Rb(HF)F·H₂O (#7) was studied in r2SCAN meta-GGA, where its magnetic moment equals 0.0 μB per atom.
PuCsO₄ (#127) was studied in r2SCAN meta-GGA, where its magnetic moment equals 0.0 μB per atom.